We ran r2SCAN + SOC on tetragonal AsCu$_{3}$O$_{4}$ [I-42m, no. 121] (remark: The undoped crystal's own electrons and holes change the coefficient by 10 μV/K or more up to 10²¹ per cm³ at 300 K, up to 10²¹ at 600 K and up to 10²¹ at 900 K, and the second set's often at heavier doping and lower temperature too. Those values, of which some even have their sign reversed, hang on the overlap, and on giving electrons and holes the same relaxation time. r2SCAN can close a real gap. HSE06 gives these bands a gap of 0.39 eV) and found that its Seebeck coefficient along a at zero doping and T = 300 K is -8 uV/K, its Seebeck coefficient along a at zero doping and T = 600 K is -42 uV/K, its Seebeck coefficient along a at zero doping and T = 900 K is -60 uV/K, its Seebeck tensor component S$_{cc}$ at 300 K without doping is -39 uV/K, its Seebeck tensor component S$_{cc}$ at 600 K without doping is -66 uV/K and its Seebeck tensor component S$_{cc}$ at 900 K without doping is -77 uV/K. When holes in CaUO4 [R-3m] is calculated with HSE06 + SOC, the thermopower at 600 K for a doping level of 1e+18 cm⁻³ is 846 uV/K, the thermopower at 600 K for a doping level of 1e+19 cm⁻³ is 647 uV/K, the thermopower at 600 K for a doping level of 1e+20 cm⁻³ is 449 uV/K and the thermopower at 600 K for a doping level of 1e+21 cm⁻³ is 250 uV/K. We ran r2SCAN and r2SCAN+rVV10 on tetragonal BiOSbSr$_{4}$ [I4mm, no. 107] (remark: signs depend on the cell's orientation) and found that its purely electronic Pockels coefficient r13 is 0.51 pm/V, its purely electronic Pockels coefficient r51 is 0.55 pm/V and its purely electronic Pockels coefficient r33 is -0.74 pm/V. When Cr2N [P-31m] (at 600 K) is calculated with r2SCAN meta-GGA, the third-order anharmonic force in classically sampled thermal configurations as a percent of the harmonic force is 26, the four-phonon share of heat-carrying phonon scattering in per cent is 25 and the percentage contribution of tunneling to thermal conductivity is 3. When mobile electrons in orthorhombic LaY$_{7}$O$_{12}$ (lanthanum yttrium oxide) [I2$_{1}$2$_{1}$2$_{1}$, no. 24] is calculated with HSE06 + SOC, the thermopower at 600 K for a doping level of 1e+18 cm⁻³ is -507 uV/K, the thermopower at 600 K for a doping level of 1e+19 cm⁻³ is -311 uV/K, the thermopower at 600 K for a doping level of 1e+20 cm⁻³ is -135 uV/K and the thermopower at 600 K for a doping level of 1e+21 cm⁻³ is -16 uV/K. We ran r2SCAN meta-GGA on SrCuSF [P4/nmm] and found that its single-axis rms displacement u$_{rms}$ (Sr, 0 K) is 0.041 Å, its single-axis rms displacement u$_{rms}$ (Cu, 0 K) is 0.059 Å, its single-axis rms displacement u$_{rms}$ (S, 0 K) is 0.052 Å and its single-axis rms displacement u$_{rms}$ (F, 0 K) is 0.060 Å. We ran r2SCAN meta-GGA on orthorhombic MnFeB$_{3}$ (manganese iron boride) [Cmcm, no. 63] and found that its single-axis rms displacement u$_{rms}$ (Mn, 0 K) is 0.038 Å, its single-axis rms displacement u$_{rms}$ (Fe, 0 K) is 0.037 Å and its single-axis rms displacement u$_{rms}$ (B, 0 K) is 0.053 Å. When BaTi6O13 [P-1] (at 300 K) is calculated with r2SCAN meta-GGA, the lattice contribution to the thermal conductivity along a within one grain of size 100 nm is 2.0 W/mK, the intragrain lattice thermal conductivity along b for a grain size of 100 nm is 2.0 W/mK and the lattice thermal conductivity along the c axis within a single 100 nm grain is 1.8 W/mK. We ran HSE06 + SOC on electrons in Ag2ZnScF7 [Imm2] and found that its thermopower at 300 K for a doping level of 1e+18 cm⁻³ is -425 uV/K, its thermopower at 300 K for a doping level of 1e+19 cm⁻³ is -232 uV/K and its thermopower at 300 K for a doping level of 1e+20 cm⁻³ is -79 uV/K. We ran r2SCAN meta-GGA on triclinic Cu$_{2}$O$_{4}$P [P-1, no. 2] (temperature: 300 K) and found that its lattice contribution to the thermal conductivity along a within one grain of size 100 nm is 2.1 W/mK, its intragrain lattice thermal conductivity along b for a grain size of 100 nm is 0.99 W/mK and its lattice thermal conductivity along the c axis within a single 100 nm grain is 1.0 W/mK. When tetragonal RbIn$_{4}$Br$_{5}$ (rubidium indium bromide) [I4/m, no. 87] is calculated with r2SCAN+rVV10 (remark: has imaginary modes), the frequency of the most unstable phonon mode is -44 1/cm, the max. phonon frequency is 133 1/cm and the maximum ω$_{LO}$(Γ) is 133 1/cm. We ran PBEsol + SOC on TiAl3-type Ga$_{3}$Ta and found that its TCR at 300 K is 0.36 % per K, its electrical resistivity at 77 K is 6.4 uOhm cm, its 8 nm wire resistivity at 300 K along the best of three axes is 94 uOhm cm, its 300 K current-weighted mean free path of conduction electrons is 16 nm, its Drude momentum relaxation time at 300 K is 26 fs and its κ$_{e}$ (Wiedemann–Franz, 300 K) is 19 W/mK.